- HfO₂ in Pca2₁, Ta atom occupying a Hf lattice site complexed with a H interstitial, charge -3, spin 1/2, about C1 symmetry, nucleus: O with 3 Hf at 2.10 to 2.24 Å and 1 Ta at 2.33 Å, 2.33 Å from the atom with the most spin: DD-PBE0 on HSE06 geometries (remark: the electron may be partly the host's own) isotropic part of the ¹⁷O hyperfine tensor -9.47 MHz, ¹⁷O anisotropic hfi parameter (A∥ − a)/2 -3.28 MHz, site spin magnetisation (Voronoi-cell integration) 0.038 electrons
- alpha-Al₂O₃, Ge atom occupying an Al lattice site complexed with a Zr atom occupying an Al lattice site, charge -1, spin 1/2, about C3 symmetry, nucleus: O with 3 Al at 1.82 to 1.92 Å and 1 Ge at 2.00 Å, 2.0 Å from the atom with the most spin, mean of 3 alike: HSE06 isotropic part of the ¹⁷O hyperfine tensor -52.2 MHz, ¹⁷O anisotropic hfi parameter (A∥ − a)/2 -10.8 MHz, ¹⁷O NQCC -1.93 MHz, electric field gradient asymmetry parameter 0.89, site spin magnetisation (Voronoi-cell integration) 0.067 electrons, s-orbital spin population in the atom's PAW sphere 0.006 electrons